{"compound": "La3TlIn", "space_group": "No. 44", "method": "r²SCAN", "calculated density [g/cc]": 7.468, "mean distance to the closest neighbouring atom [Å]": 3.172, "mean separation ⟨d⟩ between indium and its 9 closest neighbors [Å]": 3.375, "mean separation ⟨d⟩ between thallium and its 9 closest neighbors [Å]": 3.379}
{"compound": "LaCuZn2", "space_group": "No. 160", "method": "r²SCAN", "calculated density [g/cc]": 6.850, "mean distance to the closest neighbouring atom [Å]": 2.640, "cell length a [Å]": 4.266, "lattice constant c [Å]": 15.38, "mean bond length between the Cu site and its 10 nearest neighbours [Å]": 2.812}
{"compound": "ScCdNi4", "space_group": "No. 216", "system": "[001] axis strained uniaxially by +1%", "method": "r²SCAN", "calculated density [g/cc]": 8.211, "mean distance to the closest neighbouring atom [Å]": 2.534, "min. Ni–1NN distance [Å]": 2.391, "d_max from Ni to its first coordination shell [Å]": 2.426, "mean transverse strain ε_trans [%]": -0.318}
{"compound": "In4AlAs2Bi3", "space_group": "No. 44", "method": "r²SCAN", "calculated density [g/cc]": 6.371, "mean distance to the closest neighbouring atom [Å]": 2.748, "cell length a [Å]": 4.510, "b lattice parameter [Å]": 4.544, "lattice constant c [Å]": 32.13, "mean bond length between the Bi site and its 4 nearest neighbours [Å]": 2.857}
{"compound": "Mo6RhCu", "space_group": "No. 200", "method": "GGA-PBEsol", "calculated density [g/cc]": 10.52, "mean distance to the closest neighbouring atom [Å]": 2.506, "cell length a [Å]": 4.894, "mean bond length between the Rh site and its 12 nearest neighbours [Å]": 2.740}
{"compound": "HgCd4Se4Te", "space_group": "No. 44", "method": "HSE", "calculated density [g/cc]": 5.996, "mean distance to the closest neighbouring atom [Å]": 2.685, "cell length a [Å]": 4.415, "b lattice parameter [Å]": 4.415, "lattice constant c [Å]": 31.08, "mean bond length between the Cd site and its 4 nearest neighbours [Å]": 2.705}
{"compound": "BaZnAgGe2", "space_group": "No. 119", "method": "r²SCAN", "calculated density [g/cc]": 6.779, "mean distance to the closest neighbouring atom [Å]": 2.796, "cell length a [Å]": 4.539, "lattice constant c [Å]": 10.84, "mean bond length between the Zn site and its 4 nearest neighbours [Å]": 2.676}
{"compound": "VMo", "space_group": "No. 74", "method": "r²SCAN", "calculated density [g/cc]": 8.495, "mean distance to the closest neighbouring atom [Å]": 2.625, "cell length a [Å]": 3.067, "b lattice parameter [Å]": 4.260, "lattice constant c [Å]": 8.790, "mean bond length between the V site and its 14 nearest neighbours [Å]": 2.829}